crystal, symmetry, method, remark, net moment [μB per atom]
U₂Tc₃Si₅, P4/mnc, r2SCAN, the magnetic order is undecided, 0.00